| Compound | Space group | System | Method | Average DOS within approximately ±0.2 eV of the Fermi level [states/eV per atom] |
|---|---|---|---|---|
| Tl₈Al | I4/mmm | at the lattice parameters of In₈Al | DFT-LDA | 0.409 |